Simulation summary

When Mg5ZnS6 (magnesium zinc sulfide) (space group C2/m, no. 12) (uniaxially strained by +2% along [100]) is calculated with SevenNet-0 (machine-learned potential), the elastic strain energy is 2.100 meV atom⁻¹ and the uniaxial stress (tension positive) is 1.907 GPa.
When TaW3C2 (space group P63/mmc) is calculated with DFT (PBE), the DOS within ~0.4 eV of EF is 0.653 states/eV per atom.
We ran PET-MAD-S 1.6 (machine-learned potential) on Y6ZnGaC2 (yttrium zinc gallium carbide) (space group Fm-3m, no. 225) and found that its bulk modulus B is 85 GPa.
We ran DFT-LDA on ordered ZrSi0.5Ge0.5 (space group Pmmm, no. 47) and found that its frequency of the lowest Γ-point optical mode (negative values denote imaginary frequencies) is 87.05 cm-1.
When Cd2SeS (space group P-4m2) (+2% uniaxial strain along [100], other dimensions held) is calculated with PBE+D3(BJ), the electron effective mass m* is 0.09 m₀.
We ran HSE06@PBE on Pb2MgMoO6 (lead magnesium molybdenum oxide) (space group I4/m, no. 87) ((001)-plane biaxial strain: -2%) and found that its theoretical minimum direct band gap is 3.551 eV.
We ran rSCAN on ordered Cd0.5Mg0.5S (space group P3m1, no. 156) (remark: doubtful: it includes the strain energy of another functional's geometry) and found that its formation energy is -1.24 eV atom⁻¹.
When Cd3SSe2 (space group I-4m2, no. 119) is calculated with AM05, the electron effective mass m* is 0.07 m₀.
Experimentally, unstrained In2O3 (bcc, Ia-3) has a density of 7.18 g/cm³. We ran r2SCAN meta-GGA on In2O3 (indium oxide) (space group C2/m, no. 12) ((100)-plane biaxial strain: -2%) and found that its a-axis lattice constant is 12.37 angstrom, its b is 3.247 angstrom, its lattice parameter c is 6.739 angstrom, its volumetric mass density is 7.097 g/cm³, its mean nearest-neighbor separation is 2.078 angstrom and its shortest In nearest-neighbour distance is 2.064 angstrom.
When Cs2SnI6 (cesium tin iodide) (space group Fm-3m, no. 225) ((001)-plane biaxial strain: +1.5%) is calculated with PET-MAD-S 1.6 (machine-learned potential), the elastic strain energy is 0.506 meV atom⁻¹ and the mean in-plane normal stress in the tension-positive convention is 0.148 GPa.
When TlGaSb2 (space group P-4m2) is calculated with r2SCAN meta-GGA, the G_VRH is 21.95 GPa, the E_VRH is 56.29 GPa, the elastic tensor component C11 is 75.55 GPa, the elastic tensor component C12 is 20.41 GPa, the elastic tensor component C13 is 32.27 GPa and the elastic tensor component C33 is 66.83 GPa.
When TiSnS3Se (space group P3m1, no. 156) is calculated with DFT-LDA, the formation energy is -1.01 eV atom⁻¹.
We ran DFT (PBE) on ordered NaTa0.5Nb0.5O3 (space group R3, no. 146) ((0001)-plane biaxial strain: +2%, cell clamped out of plane) and found that its electron effective mass m* is 0.80 m₀.
We ran r2SCAN meta-GGA on Al3As2Sb (space group P3m1) (remark: without LO-TO splitting) and found that its highest phonon wavenumber at q = 0 (without LO–TO splitting) is 380 cm-1.
We ran PET-OMat-S (machine-learned potential) on InBPSb (space group P3m1) and found that its formation energy is 0.10 eV atom⁻¹.
When ordered Sn0.25Ge0.5Si0.25O2 (space group Cmm2, no. 35) is calculated with PET-OMat-S (machine-learned potential), the frequency of the lowest Γ-point optical mode (negative values denote imaginary frequencies) is 129.7 cm-1.